We ran DD-PBE0 on HSE06 geometries on the (B$_{\mathrm{Al}}$–C$_{\mathrm{N}}$) defect complex in AlN (charge +2, spin 1/2, about Cs symmetry, nucleus: N with 1 B at 1.51 Å and 3 Al at 1.92 to 2.00 Å, 2.57 Å from the atom with the most spin, mean of 2 alike) and found that its isotropic ¹⁴N hyperfine coupling a is 5.54 MHz, its axial ¹⁴N hyperfine coupling b (A∥ = a + 2b) is 1.44 MHz and its net spin on the atom (in its Voronoi cell) is 0.025 electrons.
We ran r²SCAN+rVV10//rev-vdW-DF2 on HCHO on PF$_{3}$/Ru(0001) at a precoverage of 2.9 PF$_{3}$/nm² (1.02 nm² cell) (remark: the same calculation in rev-vdW-DF2 missed its lab check on clean surfaces) and found that its adsorption energy (negative if bound) is -1.64 eV and its change in adsorption energy from the clean surface (positive if weaker) is -0.04 eV.
We ran DD-r²SCAN on the (Sc$_{\mathrm{Hf}}$–V$_{\mathrm{O}}$) defect complex in monoclinic HfO$_{2}$ (P2$_{1}$/c) (on the O site with 4 Hf neighbours at a mean 2.20 Å, net spin 0 μB at charge -1 and 1 μB at charge -2) (remark: the pair isn't bound at some charges; from an extrapolated curve; such values missed their lab check) and found that its relaxation energy (charge -2, from the geometry of charge -1) is 0.72 eV and its Huang Rhys factor (charge -2, from the geometry of charge -1) is 19.
When the band of the symmetric Si-C stretch of CH3 bonded to Si (mixed with the symmetric Si-O stretch of O bonded to two Si; one mode per cell) at the reacting site before the step O-SiMe3* + MoO2Cl2 → O-MoO2Cl* + SiMe3Cl (earlier: SiMe3(NMe2) binds at O-H and loses NMe2 as HNMe2) on α-cristobalite SiO2(101) with 4.9 single silanols per nm² (1.6 nm² cell) is calculated with PBEsol (remark: such values missed their lab check in r2SCAN+rVV10; less sure, as it couples to atoms that were held), the harmonic wavenumber is 586 cm-1.
We ran HSE06 ΔSCF on r²SCAN geometries on the point defect Pt$_{\mathrm{Si}}$ in beta-Si$_{3}$N$_{4}$ (charge -2, atom: N with 2 Si at 1.67 to 1.69 Å and 1 Pt at 2.01 Å, 2.0 Å from the defect) (remark: such values missed their lab check; the ground state's spin is unsure) and found that its core-level N 1s binding-energy shift (relative to the same site in the perfect crystal) is -1.74 eV and its core-level N 1s binding-energy shift (relative to the mean over N's sites in the perfect crystal) is -2.04 eV.
When an O atom (bonded to 3 In and 1 Ga at 1.89 to 2.51 Å) in amorphous In-Ga-Zn oxide (In:Ga:Zn = 10:1:1) (defect-free, quenched sample 5) is calculated with HSE06 on r²SCAN geometries (remark: such values missed their lab check; a learned potential made the glass), the quadrupole coupling C_Q of ¹⁷O is -1.48 MHz.
We ran LAK on r²SCAN geometries on an O atom (bonded to 1 In, 1 Ga and 2 Zn; 3.83 Å from the defect) at interstitial H (charge -1; as a hydroxyl; nearest metals Ga at 2.6 Å, Ga at 2.7 Å, In at 2.9 Å, Ga at 3.0 Å and Ga at 3.4 Å) in amorphous InGaZnO4 (remark: such values missed their lab check; a learned potential made the glass; metals trap two of the electrons, and in HSE06 such forms are almost never as stable as charge +1; includes a lasting rearrangement of the glass) and found that its quadrupole coupling C_Q of ¹⁷O is 3.47 MHz.
We ran r²SCAN on HSE06 geometries on K on Zn's site in wurtzite ZnO (P63mc) (charge 0, spin 1/2, about Cs symmetry, nucleus: O with 3 Zn at 2.04 to 2.07 Å and 1 K at 2.39 Å, with the most spin) and found that its quadrupole coupling eQVzz/h of ¹⁷O is -3.02 MHz and its net spin on the atom (in its Voronoi cell) is 0.394 electrons.